DFT results

Al3PAs2 [Imm2, no. 44], V_P×, periodic cell with 30 atoms | GGA-PBE | net spin moment of the cell: 1 μB | largest spin moment on one atom: 0.080 μB
Cu [Fm-3m, no. 225], (110) facet, film thickness 8.7 Å | DFT-LDA | surface energy: 2.1 J/m² [experimental value: Cu (Fm-3m): mean surface energy = 1.7 J/m² (approximate, solid-vapour)]